With LDA, we obtain for Si4Se3S (space group C2) (remark: doubtful: it relaxed to a cell whose proportions differ from the given one's by over 8%) an energy of mixing from SiS and SiSe in the C2/m structure of 1.418 meV/atom.